At the r2SCAN + one-dimensional multiphonon theory with HSE06 coupling level, a defect pair of an Al vacancy and Si replacing Al in 2H-AlN (M_tot = 1 μ_B at q = -1, M_tot = 0 μ_B at q = -2, metastable state at q = -1) (remark: from an extrapolated curve; other routes probably dominate; such values missed their lab check badly, and real capture can be far faster) shows a direct NMP hole capture cross section, 300 K, charge state -2 of 6.6e-20 cm².